r2SCAN gives electron self-trapping in As2 Ba3 O8 (space group R-3m) an E_trap of 0.97 eV, a level position below the CBM of 3.49 eV, a strain energy of the distorted lattice of 2.52 eV and a barrier height for site-to-site hopping of 0.97 eV.
r2SCAN predicts that the Ga2 Nd1(10-10) surface (space group P6/mmm) (terminated by half a plane of Nd over Ga) has an electron work function of 2.86 eV.
r²SCAN+rVV10 with HSE06 band edges gives Li incorporated on the Hg sublattice in Cd7 Hg1 Te8 (space group F-43m) (optimal growth conditions for forming the defect) a formation energy with the Fermi level at midgap of 0.24 eV.
r2SCAN gives the (10-11) surface of SrZrN2 (space group R-3m) (ending in half a plane of Sr over N) a theoretical surface gap of 0.63 eV.